DFT results

## AuAlS2 (gold aluminum sulfide) (P2/c), (110) slab, 9.4 Å thick
DFT (LDA) results
ionization potential (IP): 5.85 eV

## Ta4FeRh intermetallic, (101) surface slab, roughly 8 Å in thickness, outermost Fe sites occupied by Ru
DFT-PBEsol results
average nearest-neighbour interatomic distance: 2.512 Å
vertical height h between the lowest and highest atoms: 6.274 Å
first-neighbor distance from a substitutional site to the film's host atoms: 2.464 Å

## MnPd3Al4 intermetallic (P4/mmm), Re_Mn, 1 out of 4
DFT-PBEsol results
DOS near EF (about ±0.4 eV): 0.452 states/eV per atom
spin polarization around the Fermi energy: -24.96 %
total spin moment ms of the cell: 5.341 μB
largest atomic spin magnetic moment: 2.273 μB

## VPd intermetallic (Pnma), (100) slab, 9.2 Å thick
DFT-PBEsol results
DOS near EF (about ±0.2 eV): 1.054 states/eV per atom
spin polarization around the Fermi energy: 11.98 %
largest atomic spin magnetic moment: 1.346 μB

## YScGa (P4/nmm), (100) surface, 12.7 Å film
DFT (r2SCAN) results
DOS near EF (about ±0.2 eV): 1.233 states/eV per atom

## GaAl2As3 (gallium aluminum arsenide) (Pm)
hybrid DFT (HSE06) results
remark: doubtful: it includes the strain energy of another functional's geometry
E_form: -0.58 eV per atom

## Ca4GaP (calcium gallium phosphide) (P4/mmm)
DFT (LDA) results
DOS near EF (about ±0.4 eV): 0.384 states/eV per atom

## RhNiSi2 (rhodium nickel silicide) (P4mm)
AM05 results
DOS near EF (about ±0.4 eV): 0.389 states/eV per atom